First-principles data

formula & space group & case & method & work function [eV] \\
\hline
trigonal Y2N & P-3m1 & (01-12) surface plane & r²SCAN+rVV10 & 2.70 \\
monoclinic ScCu2Se3 & C2/m & (20-1) surface plane & DFT (r2SCAN) & 5.40 \\
tetragonal CoZr2 & I4/mcm & (332) surface plane & DFT (r2SCAN) & 3.76 \\
tetragonal Au2Mg4Ca & P42/mnm & (201) surface plane & DFT (r2SCAN) & 3.55 \\
Hf3O & R-3c & (11-26) surface & DFT (r2SCAN) & 3.44 \\
Y2Au2In & P4/mbm & (100) surface & DFT (r2SCAN) & 4.13 \\
TiCu3Zn & Cmcm & (100) surface & DFT (r2SCAN) & 4.45 \\
hexagonal Fe6MgGe6 & P6/mmm & (10-11) surface plane & DFT (r2SCAN) & 4.19 \\
monoclinic Cu8K3Te2S4 & C2/m & (100) surface plane & r²SCAN+rVV10 & 3.70 \\
orthorhombic AlYC & Cmcm & (001) surface plane & DFT (r2SCAN) & 3.51 \\
cubic GaTb3C & Pm-3m & (110) surface plane & DFT (r2SCAN) & 2.34 \\
Sc3PbB & Pm-3m & (210) surface & DFT (r2SCAN) & 3.50 \\
orthorhombic BiRhSr & Pnma & (101) surface plane & DFT (r2SCAN) & 2.61 \\
D019 YAl3 & P63/mmc & (10-10) surface & DFT (r2SCAN) & 3.30 \\
Th2Hg & I4/mcm & (211) surface & r²SCAN+rVV10 & 3.65 \\
trigonal Bi2Hg & P-3m1 & (0001) surface plane & DFT (r2SCAN) & 3.94 \\
orthorhombic In4NiSr & Cmcm & (110) surface plane, no spin & DFT (r2SCAN) & 3.48 \\
tetragonal Ni8U & I4/mmm & (110) surface plane, no spin & DFT (r2SCAN) & 4.78 \\
rhombohedral Sn3Te4 & R-3m & (0001) surface plane & r²SCAN+rVV10 & 4.98 \\
cubic WNb3 & Fm-3m & (211) surface plane & DFT (r2SCAN) & 3.82 \\
UNi2Si2 & I4/mmm & (112) surface & DFT (r2SCAN) & 4.16 \\
Ta5Mn3 & P4/mmm & (110) surface, no spin & DFT (r2SCAN) & 4.57 \\
tetragonal Rh2YB2C & I4/mmm & (112) surface plane & DFT (r2SCAN) & 4.26 \\
orthorhombic PtZr & Cmcm & (111) surface plane & r²SCAN+rVV10 & 4.04 \\